Task: estimate the DFT-PBEsol result for Mo(i)^0 in rhombohedral MoSiC2 (R3m) (32 atoms per supercell, pure elements as reference) (remark: doubtful: a reported test of magnetic order or of stability may not show what is said of it).
Answer: E_f 1.60 eV

Task: estimate the PET-OMat-S (machine-learned potential) result for Vac(C)^0 (next to 1 Nb and 5 Ta) in tetragonal V2NbTa3C6 (P4mm) (48 atoms per supercell, pure elements as reference).
Answer: E_f 0.18 eV

Task: estimate the DFT (LDA) result for Te(Pb)^0 (site 2 of 3) in triclinic Sn3CdPb3Te7 (P1) (28 atoms per supercell, pure elements as reference) (remark: doubtful: it includes the strain energy of another functional's geometry).
Answer: E_f 1.25 eV

Task: estimate the PET-OMat-S (machine-learned potential) result for V(Ni)^0 (10-fold site) in rhombohedral Ni9Ta2Y (R-3m) (36 atoms per supercell, pure elements as reference).
Answer: E_f 1.82 eV

Task: estimate the TM result for O(i)^0 in tetragonal AgIrRu6 (P4/mmm) (32 atoms per supercell, pure elements as reference) (remark: doubtful: it includes the strain energy of another functional's geometry).
Answer: E_f 0.10 eV

Q: What does DFT-PBEsol give for V(Sn)^0 (next to 3 Mg and 6 Yb) in trigonal SnMgYb (P31m) (27 atoms per supercell, pure elements as reference)?
A: The E_f is 2.91 eV.

Task: estimate the r2SCAN+rVV10 result for a neutral H interstitial in La2NiZnO6 (C2/m) (40-atom cell, from the pure elements).
Answer: E_f 0.29 eV

Q: What does MACE-MPA-0 (machine-learned potential) give for Vac(Zr)^0 (site 2 of 2) in triclinic V2Zr3HfN6 (P-1) (24 atoms per supercell, pure elements as reference)?
A: The E_f is 3.47 eV.

Q: What does DFT (LDA) give for V(Ge)^0 (site 3 of 4) in tetragonal SnGe7 (P-4m2) (in the germanium-rich limit, using a cell of 32 atoms) (remark: doubtful: it includes the strain energy of another functional's geometry)?
A: The E_f is 2.67 eV.

Task: estimate the DFT-r2SCAN result for V(Zn)^0 (site 1 of 2) in tetragonal GaZn2Ru4Ge (P4/mmm) (32 atoms per supercell, pure elements as reference).
Answer: E_f 2.00 eV

Task: estimate the MS0 result for a neutral In vacancy (next to 1 Ag, 12 Cu and 3 In) in AgCu8In3 (Cm) (36-atom cell, from the pure elements) (remark: doubtful: it includes the strain energy of another functional's geometry).
Answer: E_f 1.19 eV

Task: estimate the DFT (LDA) result for a neutral Ag-on-K antisite in CsKAgSb (P21/m) (32-atom cell, from the pure elements) (remark: doubtful: it includes the strain energy of another functional's geometry).
Answer: E_f 1.72 eV

Q: What does DFT-HSE06 give for V(La)^0 in tetragonal Ga4ZnAu3La2 (P-4m2) (30 atoms per supercell, pure elements as reference) (remark: doubtful: it includes the strain energy of another functional's geometry)?
A: The E_f is 4.49 eV.

Q: What does MS1 give for O(i)^0 in rhombohedral Ga3N2P (R3) (24 atoms per supercell, pure elements as reference) (remark: doubtful: it includes the strain energy of another functional's geometry)?
A: The E_f is -0.59 eV.

Task: estimate the AM05 result for Mg(Rh)^0 (8-fold site) in monoclinic BiRh6Mg5 (C2/m) (36 atoms per supercell, pure elements as reference) (remark: doubtful: it includes the strain energy of another functional's geometry).
Answer: E_f 0.38 eV

Task: estimate the DFT (LDA) result for V(Ni)^0 in monoclinic NiTi2ZrSi4 (Pm) (32 atoms per supercell, pure elements as reference) (remark: doubtful: it includes the strain energy of another functional's geometry).
Answer: E_f 1.32 eV